Computed values

According to DLPNO-CCSD(T)/CBS//B3LYP-D4 plus ωB97M-V/SMD solvation with no outer waters and a literature proton hydration energy, the acid dissociation equilibrium [Ga(C2H3N3)(H2O)5]³⁺ ⇌ [Ga(C2H3N3)(OH)(H2O)4]²⁺ + H⁺ in water (ligand, in any protonation state: 1,2,4-triazole) (remark: the same calculation in ωB97M-V/SMD missed its lab check; the method's mean absolute error on like measurements is 4.4 log units) has a pKa at 25 °C of -2.9.
At the PBE0-D3(BJ)/SMD//B3LYP-D4 with 12 explicit outer waters level, the protolytic equilibrium [Sb(C6H4O2)(OH)(H2O)] ⇌ [Sb(C6H4O2)(OH)2]⁻ + H⁺ in aqueous medium (ligand, in any protonation state: catecholate) (remark: the same calculation in ωB97M-V/SMD missed its lab check; the method's mean absolute error on like measurements is 2.2 log units) shows a pKa at 25 °C of 4.6.
According to ωB97M-V/SMD//B3LYP-D4 with 12 explicit outer waters, the acid–base equilibrium [CoCl(H2O)5]²⁺ ⇌ H⁺ + [CoCl(OH)(H2O)4]⁺ in aqueous medium (remark: this method missed its lab check; the method's mean absolute error on like measurements is 1.6 log units; a species may have a lower form) has a pKa at 25 °C of 4.3 and a standard Gibbs energy of reaction at 25 °C of 24.5 kJ/mol.
At the ωB97M-V/SMD//B3LYP-D4 with 12 explicit outer waters level, the equilibrium [GeF(OH)4]⁻(aq) + H2O ⇌ [GeF(OH)5]²⁻(aq) + H⁺(aq) (remark: this method missed its lab check; the method's mean absolute error on like measurements is 1.6 log units) shows a pKa at 25 °C of 10.7 and a standard Gibbs energy of reaction at 25 °C of 60.8 kJ/mol.
At the PBE0-D3(BJ)/SMD//B3LYP-D4 with no outer waters and a literature proton hydration energy level, the dissociation H2S ⇌ HS⁻ + H⁺ in water (ligand, in any protonation state: sulfide) (remark: the same calculation in ωB97M-V/SMD missed its lab check; the method's mean absolute error on like measurements is 3.8 log units) shows a pKa at 25 °C of 15.1.
According to DLPNO-CCSD(T)/CBS//B3LYP-D4 plus ωB97M-V/SMD solvation with no outer waters and a literature proton hydration energy, the acid dissociation equilibrium [Ir(H2O)6]³⁺ ⇌ [Ir(OH)(H2O)5]²⁺ + H⁺ in water (remark: the same calculation in ωB97M-V/SMD missed its lab check; the method's mean absolute error on like measurements is 4.4 log units) has a pKa at 25 °C of -3.0.
At the PBE0-D3(BJ)/SMD//B3LYP-D4 with no outer waters and a literature proton hydration energy level, the acid dissociation equilibrium [Ga(C2H7NO)(H2O)4]³⁺ ⇌ [Ga(C2H7NO)(OH)(H2O)3]²⁺ + H⁺ in water (ligand, in any protonation state: ethanolamine) (remark: the same calculation in ωB97M-V/SMD missed its lab check; the method's mean absolute error on like measurements is 4.1 log units) shows a pKa at 25 °C of -1.5.
According to ωB97M-V/SMD//B3LYP-D4 with no outer waters and a literature proton hydration energy, the aqueous equilibrium [Si(C6H6O7)(OH)2(H2O)] ⇌ [Si(C6H6O7)(OH)3]⁻ + H⁺ (ligand, in any protonation state: citrate) (remark: this method missed its lab check; the method's mean absolute error on like measurements is 4.1 log units) has a pKa at 25 °C of -1.9 and a standard Gibbs energy of reaction at 25 °C of -11.1 kJ/mol.